Computed values

silicon-doped ZrO2 in the polar Pca2_1 phase, Si on 6.25% of cation sites, (111) film, +1% biaxial strain, one Zr30Si2O64 SQS, lowest-barrier unconstrained switching path found, 32 f.u. by GGA-PBEsol (remark: not checked against measurements; the polar phase is strongly distorted; the path passes a structure below both polar states) → ferroelectric switching barrier 6.7 meV per formula unit
wurtzite ZnO doped with 66.7% Mg on the cation sites, (0001) film, +1% biaxial strain, one Mg32Zn16O48 SQS, lowest-barrier unconstrained switching path found, 48 f.u. by GGA-PBEsol (remark: not checked against measurements) → ferroelectric switching barrier 48.3 meV per formula unit